Q: What does DD-RSH-CAM give for fluorine substituting for sulfur (FS) in Cu4CdZnSn2S8 (P-42m) (site 4n at 0.26 0.26 0.14)?
A: The transition level above valence band (+1/-1) is 1.13 eV and the transition level below conduction band (+1/-1) is 0.40 eV.

Task: estimate the hybrid DFT (HSE06) result for a gallium-on-sulfur antisite (GaS) in AuGaS2 (Cc) (site 4a at 0.17 0.38 0.18) (remark: further charges may be stable).
Answer: transition level above valence band (+1/0) 0.81 eV, transition level below conduction band (+1/0) 1.34 eV, transition level above valence band (0/-1) 0.96 eV, transition level below conduction band (0/-1) 1.18 eV, transition level above valence band (-1/-2) 2.02 eV and transition level below conduction band (-1/-2) 0.12 eV

Q: What does hybrid DFT (HSE06) give for lithium substituting for mercury (LiHg) in wurtzite-stannite Cu2HgSiS4?
A: The transition level above valence band (0/-1) is 0.07 eV and the transition level below conduction band (0/-1) is 1.57 eV.

Task: estimate the r2SCAN with HSE06 band edges result for manganese at an interstitial site (Mn_i) in 4H-SiC (remark: further charges may be stable).
Answer: transition level above valence band (+2/+1) 0.99 eV, transition level below conduction band (+2/+1) 2.15 eV, transition level above valence band (+1/0) 2.49 eV, transition level below conduction band (+1/0) 0.65 eV, transition level above valence band (0/-1) 2.60 eV and transition level below conduction band (0/-1) 0.54 eV

Q: What does hybrid DFT (HSE06) give for Sn on Bi's site in Bi2O2(SO4) (C2/c)?
A: The transition level above valence band (+1/-1) is 2.24 eV and the transition level below conduction band (+1/-1) is 1.79 eV.

Q: What does hybrid DFT (HSE06) give for Ce on La's site in LaTmO3 (Pnma) (remark: 4f levels left out)?
A: The transition level above valence band (+1/0) is 2.41 eV, the transition level below conduction band (+1/0) is 4.04 eV, the transition level above valence band (0/-1) is 6.29 eV and the transition level below conduction band (0/-1) is 0.16 eV.

Q: What does hybrid DFT (HSE06) give for Li on Cd's site in Cd4TeSeS2 (I-42m)?
A: The transition level above valence band (0/-1) is 0.09 eV and the transition level below conduction band (0/-1) is 1.50 eV.

Task: estimate the hybrid DFT (HSE06) result for a defect pair of hafnium substituting for yttrium and an oxygen self-interstitial (Hf_Y–O_i) in cubic Y2O3 (Ia-3).
Answer: transition level above valence band (+2/+1) 0.42 eV, transition level below conduction band (+2/+1) 5.24 eV, transition level above valence band (+1/-1) 1.85 eV, transition level below conduction band (+1/-1) 3.81 eV, transition level above valence band (-1/-2) 5.58 eV and transition level below conduction band (-1/-2) 0.07 eV

Task: estimate the DFT (r2SCAN) result for a phosphorus vacancy (VP) in zinc-blende InP.
Answer: transition level above valence band (+3/+1) -0.04 eV and transition level above valence band (+1/-1) 0.77 eV

Q: What does hybrid DFT (HSE06) give for lanthanum substituting for strontium (LaSr) in Sr3GaN3 (P63/m)?
A: The transition level above valence band (+1/0) is 1.41 eV and the transition level below conduction band (+1/0) is 0.02 eV.

Task: estimate the r2SCAN+rVV10 with HSE06 band edges result for silicon substituting for aluminum (SiAl) in Al2BiSb (I-42d) (remark: further charges may be stable).
Answer: transition level above valence band (+1/-1) 1.13 eV and transition level below conduction band (+1/-1) 0.14 eV

Q: What does r2SCAN with HSE06 band edges give for nitrogen substituting for sulfur (NS) in AgCuCdSiS4 (I-4) (remark: further charges may be stable)?
A: The transition level above valence band (0/-1) is 0.77 eV and the transition level below conduction band (0/-1) is 1.35 eV.

Q: What does hybrid DFT (HSE06) give for barium substituting for potassium (BaK) in KNaS (Pnma) (remark: further charges may be stable)?
A: The transition level above valence band (+1/0) is 3.54 eV and the transition level below conduction band (+1/0) is 0.07 eV.

Task: estimate the r2SCAN with HSE06 band edges result for antimony substituting for selenium (SbSe) in ullmannite-type BiIrSe.
Answer: transition level above valence band (0/-1) 0.07 eV and transition level below conduction band (0/-1) 1.11 eV

Task: estimate the hybrid DFT (HSE06) result for hydrogen at an interstitial site (H_i) in Ag2HgSiS4 (I-42m).
Answer: transition level above valence band (+1/0) 1.51 eV and transition level below conduction band (+1/0) 0.02 eV

Task: estimate the DD-RSH-CAM result for aluminum substituting for magnesium (AlMg) in Mg3HgO4 (Cmmm) (site 2a at 0 0 0).
Answer: transition level above valence band (+1/0) 3.30 eV and transition level below conduction band (+1/0) 0.00 eV